Simulation summary

Task: estimate the r²SCAN result for a F–Hf defect pair (F_O–Hf_Ge) in α-quartz germanium oxide [P3121] (net charge +1 e) (remark: such values missed their lab check).
Answer: O 1s binding-energy shift from the defect-free crystal in the initial-state approximation (average of 2 atoms 1.9 Å from the defect center) 0.11 eV, initial-state shift in O 1s core-electron binding energy (ΔCEBE) from its perfect-crystal value, for a single atom 2.0 Å from the defect center -0.04 eV, initial-state shift in Ge 2p core-electron binding energy (ΔCEBE) from its perfect-crystal value, for a single atom 3.1 Å from the defect center 0.56 eV, initial-state ΔEB(O 1s), defective minus perfect crystal, for a single atom 3.3 Å from the defect centre (lower signed value of 2 site types there) 0.35 eV, initial-state O 1s core-level binding energy shift relative to the pristine crystal for an atom 3.3 Å from the defect center (higher value of 2 inequivalent site types at that distance) 0.49 eV and initial-state shift in Ge 2p core-electron binding energy (ΔCEBE) from its perfect-crystal value, for a single atom 3.4 Å from the defect center 0.46 eV

Task: estimate the r²SCAN result for a Sr–vacancy defect pair (Sr_Zr–Va_O) in monoclinic zirconium oxide (-2 charge state, on the oxygen site with 3 zirconium neighbors between 2.05 and 2.16 Å) (remark: such values missed their lab check).
Answer: initial-state shift in O 1s core-electron binding energy (ΔCEBE) from its perfect-crystal value, for a single atom 2.4 Å from the defect center -0.76 eV, initial-state shift in O 1s core-electron binding energy (ΔCEBE) from its perfect-crystal value, for a single atom 2.5 Å from the defect center -0.93 eV, initial-state ΔEB(O 1s), defective minus perfect crystal, for a single atom 2.7 Å from the defect centre (lower signed value of 2 site types there) -0.70 eV, initial-state O 1s core-level binding energy shift relative to the pristine crystal for an atom 2.7 Å from the defect center (higher value of 2 inequivalent site types at that distance) -0.58 eV, initial-state shift in O 1s core-electron binding energy (ΔCEBE) from its perfect-crystal value, for a single atom 2.8 Å from the defect center -0.13 eV and O 1s binding-energy shift from the defect-free crystal in the initial-state approximation (average of 2 atoms 3.1 Å from the defect center) -0.20 eV

Q: What does r²SCAN give for an Al–Sr defect pair (Al_Hf–Sr_Hf) in ordered Hf0.5Zr0.5O2 [Pc] (defect with net charge -3 in the polar orthorhombic polymorph, (001) planes occupied alternately by hafnium and zirconium) (remark: such values missed their lab check)?
A: The initial-state O 1s core-level binding energy shift relative to the pristine crystal for an atom 4.1 Å from the defect center (higher value of 2 inequivalent site types at that distance) is -0.63 eV.

Task: estimate the r²SCAN result for a B–K defect pair (B_Si–K_i) in α-quartz silicon dioxide [P3221] (net charge 0 e) (remark: such values missed their lab check).
Answer: initial-state shift in O 1s core-electron binding energy (ΔCEBE) from its perfect-crystal value, for a single atom 3.0 Å from the defect center 0.31 eV, initial-state shift in O 1s core-electron binding energy (ΔCEBE) from its perfect-crystal value, for a single atom 3.2 Å from the defect center 0.44 eV, initial-state shift in Si 2p core-electron binding energy (ΔCEBE) from its perfect-crystal value, for a single atom 3.3 Å from the defect center -0.31 eV, initial-state shift in O 1s core-electron binding energy (ΔCEBE) from its perfect-crystal value, for a single atom 3.3 Å from the defect center 0.48 eV, initial-state shift in O 1s core-electron binding energy (ΔCEBE) from its perfect-crystal value, for a single atom 3.7 Å from the defect center 0.58 eV and initial-state shift in Si 2p core-electron binding energy (ΔCEBE) from its perfect-crystal value, for a single atom 3.9 Å from the defect center -0.50 eV